{"formula": "Si(100)-(2×1) surface with all dimers doubly occupied by Br (one per dimer atom)", "case": "one impact of a neutral 25 eV Cl atom, polar angle 0°, aim 0.1 Å from highest Si, trajectory clearing Br at 2.1 Å above the top by 0.77 Å and Si at the top by 0.10 Å, T_slab = 0 K, at F_max on the projectile", "xc": "r2SCAN molecular dynamics", "remark": "one trajectory, not a mean", "force acting on the projectile [eV/Å]": 56.0, "projectile–nearest Br distance [angstrom]": 1.50, "depth z of the projectile (z = 0 at the topmost host atom, z > 0 below) [angstrom]": -3.20, "kinetic energy carried by the projectile [eV]": 8.28}
{"formula": "bare monoclinic HfO2(-111)", "case": "one impact of a neutral 25 eV O atom, incident along the normal, aimed at a point 0.1 Å from the highest Hf atom, on a line that passes 1.69 Å from O at the top and 0.10 Å from Hf 0.9 Å below the top, slab at 0 K, at the moment of the greatest force on the projectile", "xc": "r2SCAN molecular dynamics", "remark": "one trajectory, not a mean", "force acting on the projectile [eV/Å]": 98.0, "projectile–nearest Hf distance [angstrom]": 1.22, "depth z of the projectile (z = 0 at the topmost host atom, z > 0 below) [angstrom]": -0.29, "kinetic energy carried by the projectile [eV]": 0.64}